1. Ir(acac)(CO)2* → Ir(acac)(CO)* + CO* on Ir(111) (B precoverage 23.0 nm⁻²), 1.61 nm² cell, acac: acetylacetonate: optB88-vdW//rev-vdW-DF2 (remark: the same calculation in rev-vdW-DF2 missed its lab check on clean surfaces' barriers; the layer has a lower arrangement that the search missed; the barrier may be far too high, as the path may not begin at the reactant's lowest pose; the surface itself rearranges; the search may have missed a lower arrangement of the layer) forward barrier E_a,fwd, referenced to the adsorbed reactant 0.64 eV, transition-state level on the energy profile, with the gas-phase reactant as zero -1.91 eV
2. the reaction CH3OH* → CH3O* + H* on Ru(0001) precovered with 5.9 Cl per nm², 1.02 nm² cell: RPBE//rev-vdW-DF2 forward barrier E_a,fwd, referenced to the adsorbed reactant 1.07 eV, E_a of the reverse step, with the products adsorbed apart as the reference 0.80 eV, transition-state energy relative to that on the clean surface, both referenced to the gas phase 0.19 eV
3. N2H4(a) → NH2NH(a) + H(a) on Rh(211) precovered with 1.7 hexafluoroacetylacetonato ligands/nm², 1.78 nm² cell, hfac: hexafluoroacetylacetonate: r2SCAN+rVV10//rev-vdW-DF2 (remark: the same calculation in rev-vdW-DF2 missed its lab check on clean surfaces' barriers; the layer rearranges into a higher form than its reference, and a lower one may exist; the layer has a lower arrangement that the search missed; the barrier may be too high, as the path starts above the reactants' lowest state; the search may have missed a lower arrangement of the layer; the slab's lower magnetic state isn't used) forward barrier E_a,fwd, referenced to the adsorbed reactant 1.42 eV, E_a of the reverse step, with the products adsorbed apart as the reference 1.34 eV